ScPSe₃S (space group P1̄, no. 2), native Se interstitial (Seᵢ), growth conditions giving the lowest defect formation energy; r2SCAN+rVV10 with HSE06 band edges (remark: further charges may be stable); formation energy at the VBM for charge state +2: 0.03 eV; formation energy at the VBM for charge state +1: 0.56 eV; formation energy at the VBM for charge state 0: 1.30 eV
zincblende GeSi, Be substitutional on Ge (Be_Ge), growth conditions giving the lowest defect formation energy; r2SCAN with HSE06 band edges (remark: further charges may be stable); formation energy at the VBM for charge state 0: 2.31 eV; formation energy at the VBM for charge state -1: 2.34 eV; formation energy at the VBM for charge state -2: 2.47 eV